| Formula | System | Theory | Remark | Result |
|---|---|---|---|---|
| pre-reaction complex for the gas-phase abstraction reaction Pt(CH<sub>3</sub>)<sub>2</sub>(CO)<sub>2</sub> + H → Pt(CH<sub>2</sub>)(CH<sub>3</sub>)(CO)<sub>2</sub> + H<sub>2</sub> | doublet | r2SCAN-D4//ωB97X-D3(BJ) | not checked against measurements | enthalpy change from the free reactants at 298 K -0.1 kJ mol⁻¹ |
| stack of SiO2 on diamond(111) | interface 2 | HISS | one small model of the interface; the same calculation in HSE06 missed its lab check | valence band offset (VBM of diamond less that of amorphous SiO2) 3.70 eV; conduction band offset (CBM of amorphous SiO2 less that of diamond) -1.17 eV |